With r2SCAN meta-GGA, we obtain for interstitial Ar in ZrSi2 (Cmcm) (another low site, Ar takes a site of Si and pushes that atom out, Ar next to 2 Zr and 7 Si, host Si displaced off the lattice sites, 0.66 Å from the nearest ideal Si site) a Bader charge on Ar of -0.23 e and a QTAIM atomic basin volume of Ar of 15.7 Å^3.
With r2SCAN+rVV10, we obtain for one Ar atom in amorphous HfAl2O5 (at one cell's bottleneck, centred 1.09 Å from the nearest atom of the undisturbed glass, closest contact Ar to O 2.43 Å, at the transition state) (remark: a learned potential made the glass; bonds of the glass change; one of the path's saddles is unconfirmed, so the barrier may be too low) a Bader charge on Ar of -0.08 e, a largest shift in position of a host atom of 1.69 Å, a distortion energy of the glass matrix of 3.49 eV and a strain energy still stored in the matrix after removal of the gas species of 0.46 eV.